First-principles data

tetragonal Y3InN3 in P4/mmm, spin-orbit: if heavy by r2SCAN with the coupling to phonons -> electronic heat capacity coefficient calculated with r2SCAN, after any correction for spin-orbit interaction 4.53 mJ/(mol K²)
orthorhombic Zr3GeO in Cmcm by r2SCAN with the coupling to phonons -> electronic heat capacity coefficient calculated with r2SCAN, after any correction for spin-orbit interaction 5.50 mJ/(mol K²)